Calculated properties

- AlN (F-43m), Ag substituting for Al, 1 in 27: vdW-DF-cx calculated largest gap near EF 2.240 eV, calculated energy of the lowest unoccupied state relative to the highest occupied state 0.000 eV [measured: undoped AlN (zincblende, F-43m): band gap 5.34 eV]
- GaBPSb (P3m1), neutral Sb-on-B antisite, 36-atom cell, from the pure elements: r²SCAN+rVV10 formation enthalpy 3.04 eV
- BaLa2FeS5 (I4/mcm, #140): r²SCAN+rVV10 largest local spin magnetic moment μ_spin 3.330 μ_B
- Ti2NbCo3 (Imma, #74): PBEsol Debye temperature ΘD from the average sound velocity 443.6 K
- K2LaO6At (Fm-3m, #225): HSE06 calculated direct band gap 2.681 eV
- TiPd2 (I4/mmm, #139), substitutional Sb impurity at the Pd site (Sb_Pd), substituted fraction x = 1/18: r²SCAN+SOC density of states within about 0.4 eV of the Fermi energy 0.496 states/eV per atom
- Y3Zr3TaN8 (R-3m, #166), neutral Ta antisite on the Zr site (Ta_Zr), 30-site supercell, all Δμ = 0 relative to the elemental phases: r2SCAN formation enthalpy 1.67 eV
- Cu3Au-type PtNi3: PBEsol+DMFT largest persistent d-electron local moment in the paramagnet 0.318 μ_B, max. d-shell μ_inst 1.056 μ_B
- ordered Cd0.8Zn0.2Se (R3m, #160): HSE06 calculated direct band gap 1.521 eV
- ordered In0.4Al0.6P0.2As0.8 (Cm, #8): MACE-MPA-0 (machine-learned potential) ΔEf -0.39 eV atom⁻¹
- CaMg5La2 (C2/m, #12): r2SCAN density of states within about 0.4 eV of the Fermi energy 0.781 states/eV per atom
- Ta4Nb (I4/m), (001) surface, 8.2 Å film: r2SCAN mean nearest-neighbour distance 2.748 Å, distance between the top and bottom atomic planes of the slab 6.327 Å, min. internuclear distance 2.707 Å
- SnGe4Si (Cm, #8), (010) surface, d_slab = 6.1 Å, hydrogen termination: PBEsol γ (relative to bulk and molecular H2) 0.306 J m-2
- ordered Sc0.2In0.6Al0.2N (Imm2, #44): MACE-MPA-0 (machine-learned potential) minimum optical phonon frequency ω_min at the Γ point (imaginary modes negative) 79.09 cm-1
- CsGeO6I (P312, #149), neutral O vacancy (V_O), 27-atom host supercell: HSE06 average outward displacement of the defect's nearest neighbors 0.109 Å, greatest distance moved by any host atom 0.434 Å
- Ti3Rh3Pt3CuPd2 (P-1, #2): HSE06 ΔEf -0.84 eV atom⁻¹